Simulation summary

TaNb7N8 (space group #187)
functional: r2SCAN+D3(BJ)+SOC
E_f: -1.37 eV per atom

Cs2K2Na4Te3Se (space group #6)
functional: DFT-r2SCAN
E_f: -1.23 eV per atom

BaSrSn2Zn2Sb4 (space group #8)
functional: TM
remark: doubtful: it includes the strain energy of another functional's geometry
E_f: -0.43 eV per atom

Zr2O2TeS (space group #74)
functional: DFT-r2SCAN
remark: doubtful: it includes the strain energy of another functional's geometry
E_f: -2.57 eV per atom

CaMgIn (space group #62)
functional: MACE-MPA-0 (machine-learned potential)
E_f: -0.34 eV per atom

Ti3Mo2Pt (space group #123)
functional: DFT-PBEsol
E_f: -0.43 eV per atom

CsKPt2O4 (space group #38)
functional: DFT-PBEsol
E_f: -0.96 eV per atom

Mg4La2PdPt (space group #38)
functional: SOGGA
E_f: -0.55 eV per atom

VHf2Se4S2 (space group #12)
functional: r2SCAN+rVV10
E_f: -1.37 eV per atom

CrPd4 (space group #87)
functional: MS1
remark: not the ground state; doubtful: it includes the strain energy of another functional's geometry
E_f: -0.10 eV per atom

Sn4TeSe3 (space group Pm-3m)
functional: SevenNet-l3i5 (machine-learned potential)
E_f: -0.38 eV per atom

ScMo5 (space group #65)
functional: MACE-MPA-0 (machine-learned potential)
E_f: 0.01 eV per atom